{"formula": "alpha-AlF3", "xc": "the RPA on formation and cohesion (on r²SCAN's orbitals)", "RPA cohesive energy [eV per atom]": 5.20, "ΔEf^RPA [eV per atom]": -3.85, "expt.": "cohesive energy = 5.35 eV per atom (heats of formation), formation enthalpy = -1504 kJ/mol, or -3.897 eV/atom (298 K)"}
{"formula": "BaBOF3", "sg": "#14", "xc": "the RPA on formation and cohesion (on r²SCAN's orbitals)", "RPA cohesive energy [eV per atom]": 5.54, "ΔEf^RPA [eV per atom]": -3.53}
{"formula": "Zn2Zr4O", "sg": "#12", "xc": "the RPA on formation and cohesion (on r²SCAN's orbitals)", "RPA cohesive energy [eV per atom]": 5.04}
{"formula": "w-AlN", "xc": "the RPA on formation and cohesion (on r²SCAN's orbitals)", "RPA cohesive energy [eV per atom]": 5.61, "ΔEf^RPA [eV per atom]": -1.61, "expt.": "cohesive energy = 5.76 eV per atom (heats of formation), formation enthalpy = -76.5 kcal/mol (298 K)"}
{"formula": "OsNbTa2", "sg": "#225", "xc": "the RPA on formation and cohesion (on r²SCAN's orbitals)", "RPA cohesive energy [eV per atom]": 8.27, "ΔEf^RPA [eV per atom]": -0.328}
{"formula": "L12 Pt3Ti", "sg": "#221", "xc": "the RPA on formation and cohesion (on r²SCAN's orbitals)", "RPA cohesive energy [eV per atom]": 6.22}
{"formula": "Zn7Rh", "sg": "#225", "xc": "the RPA on formation and cohesion (on r²SCAN's orbitals)", "RPA cohesive energy [eV per atom]": 1.86, "ΔEf^RPA [eV per atom]": -0.182}
{"formula": "CoScTe", "sg": "F-43m", "xc": "the RPA on formation and cohesion (on r²SCAN's orbitals)", "RPA cohesive energy [eV per atom]": 4.28}
{"formula": "SnPd2Ba", "sg": "#59", "xc": "the RPA on formation and cohesion (on r²SCAN's orbitals)", "RPA cohesive energy [eV per atom]": 3.83}
{"formula": "CdCaGe", "sg": "#189", "xc": "the RPA on formation and cohesion (on r²SCAN's orbitals)", "RPA cohesive energy [eV per atom]": 2.64, "ΔEf^RPA [eV per atom]": -0.498}
{"formula": "Mg7Sr6H26", "sg": "#12", "xc": "the RPA on formation and cohesion (on r²SCAN's orbitals)", "RPA cohesive energy [eV per atom]": 2.49, "ΔEf^RPA [eV per atom]": -0.46}
{"formula": "Ir2YSi2", "sg": "#139", "xc": "the RPA on formation and cohesion (on r²SCAN's orbitals)", "RPA cohesive energy [eV per atom]": 6.63, "ΔEf^RPA [eV per atom]": -1.09}
{"formula": "Sc2SCl2", "sg": "#12", "xc": "the RPA on formation and cohesion (on r²SCAN's orbitals)", "RPA cohesive energy [eV per atom]": 4.71, "ΔEf^RPA [eV per atom]": -2.13}
{"formula": "Zn6Ni6Y", "sg": "#71", "xc": "the RPA on formation and cohesion (on r²SCAN's orbitals)", "RPA cohesive energy [eV per atom]": 3.11, "ΔEf^RPA [eV per atom]": -0.31}
{"formula": "InCu4Y", "sg": "#216", "xc": "the RPA on formation and cohesion (on r²SCAN's orbitals)", "RPA cohesive energy [eV per atom]": 3.62}
{"formula": "L10 PdFe", "xc": "the RPA on formation and cohesion (on r²SCAN's orbitals)", "RPA cohesive energy [eV per atom]": 4.07, "ΔEf^RPA [eV per atom]": -0.179}